Simulation summary

Formula & System & Method & Remark & Result \\
\hline
AlN & Al antisite on the N site (Al_N), charge 0, spin 1, about C3v symmetry, nucleus: Al with 3 N at 1.86 to 1.87 Å and 1 Al at 2.32 Å, 2.32 Å from the atom with the most spin, mean of 3 alike & HSE & - & e²qQ/h of ²⁷Al 5.92 MHz; EFG asymmetry parameter η 0.45; spin density integrated over the atom's Voronoi cell 0.221 electrons; s-orbital spin population in the atom's PAW sphere 0.026 electrons; local p-channel spin population (PAW-sphere projection) 0.065 electrons; d-orbital spin population in the atom's PAW sphere 0.019 electrons \\
alpha-Al2O3 & vacancy on the O sublattice next to the H interstitial (V_O–H_i), charge 0, spin 1/2, about C1 symmetry, nucleus: Al with 1 H at 1.65 Å and 5 O at 1.85 to 2.00 Å, 3.43 Å from the atom with the most spin & PBEsol on HSE06 geometries & this charge is never the stable one & e²qQ/h of ²⁷Al -5.75 MHz; spin density integrated over the atom's Voronoi cell 0.045 electrons \\